Task: estimate the PBEsol on HSE06 bands+SOC result for ordered Mg0.5Zn0.5O [I41/amd, no. 141].
Answer: isotropic average of the electron mobility at T = 300 K 249.7 cm² V⁻¹ s⁻¹, 300 K electron mobility parallel to the basal plane 259.7 cm² V⁻¹ s⁻¹, electron mobility along the c axis at 300 K 229.7 cm² V⁻¹ s⁻¹, electron mobility (strain-plane average, 300 K) 259.7 cm² V⁻¹ s⁻¹ and 300 K electron mobility, perpendicular to the plane of strain 229.7 cm² V⁻¹ s⁻¹

Q: What does WC give for Ba2Ca2P2O [I4/mmm] (remark: without LO-TO splitting)?
A: The highest optical phonon frequency at Γ is 376 cm⁻¹.

Task: estimate the DFT (PBEsol) result for zinc silicate phase III (+0.5% biaxial strain in the (010) plane).
Answer: static dielectric constant ε_0 6.8
Experiment gives unstrained Zn2SiO4 (willemite, R-3) a static permittivity of 6.6 (ceramic, microwave frequency).

Task: estimate the DFT (PBEsol) result for MoW2HfSi4 [Pm, no. 6].
Answer: bulk modulus K 214 GPa

Q: What does DFT (r2SCAN) give for silver (-1% uniaxial strain along [110])?
A: The EPC constant λ is 0.140 and the electron MFP at 300 K is 49.80 nm.
Measurements on unstrained Ag (Fm-3m) find an electron–phonon coupling constant of 0.11 (tunnelling).

Q: What does DFT (r2SCAN) give for Au3As [Pm-3m, no. 221]?
A: The average volume per atom is 29.2 A^3/atom.

Task: estimate the hybrid DFT (HSE06) result for Bi2ZrSrO8 [C2/m, no. 12].
Answer: lowest zone-center optical phonon frequency (negative if imaginary) 78.00 cm⁻¹

Q: What does WC give for GaKH [R-3m, no. 166]?
A: The calculated energy gap is 0.00 eV.